Task: estimate the rev-vdW-DF2 result for Ni(Me-amd) adsorbed on Al/Ni-terminated NiAl(110) (Me-amd: N,N'-dimethylacetamidinate).
Answer: shortest bond from adsorbate Ni to surface Ni 2.26 Å, shortest bond from adsorbate Ni to surface Al 2.37 Å, shortest bond from adsorbate N to surface Al 1.96 Å, longest C-N bond length within the adsorbate 1.47 Å, C-C bond length within the adsorbate 1.51 Å and Ni-N bond length within the adsorbate 1.86 Å

Q: What does rev-vdW-DF2 give for Ni(dmap) adsorbed on Ni(111) (dmap: 1-dimethylamino-2-propoxide)?
A: The shortest bond from adsorbate Ni to surface Ni is 2.27 Å, the shortest bond from adsorbate O to surface Ni is 1.95 Å, the longest C-C bond length within the adsorbate is 1.53 Å, the Ni-O bond length within the adsorbate is 1.93 Å, the C-O bond length within the adsorbate is 1.43 Å and the Ni-N bond length within the adsorbate is 2.03 Å.